Calculated properties

- reaction Rh(EtCp)(chd)* + H* → Rh(chd)* + EtCpH* on Rh(111) precovered with 10.2 H per nm², 1.57 nm² cell, EtCpH: 1-ethylcyclopentadiene, chd: 1,3-cyclohexadiene: harmonic transition-state theory on r²SCAN+rVV10//rev-vdW-DF2 (remark: the same calculation in rev-vdW-DF2 missed its lab check on clean surfaces' barriers; the path may rise further; only an estimate, as no saddle converged; the slab's lower magnetic state isn't used; may be too fast, as any rise to the separated fragments isn't counted) log₁₀(k1/s⁻¹), forward step, per site with θ = 1 for each adsorbed reactant, T = 200 °C 2.7, log₁₀(k1/s⁻¹), forward step, per site with θ = 1 for each adsorbed reactant, T = 300 °C 4.4, log₁₀(k1/s⁻¹), forward step, per site with θ = 1 for each adsorbed reactant, T = 400 °C 5.6
- the reaction MoBr4* → MoBr3* + Br* on Mo(110) precovered with 14.3 Al per nm², 1.12 nm² cell: harmonic transition-state theory on RPBE//rev-vdW-DF2 (remark: it may split as it lands; may be too fast, as any rise to the separated fragments isn't counted) log₁₀ of the forward rate constant kf (s⁻¹) at 200 °C 11.3, log₁₀ of the forward rate constant kf (s⁻¹) at 300 °C 11.5, log₁₀ of the forward rate constant kf (s⁻¹) at 400 °C 11.7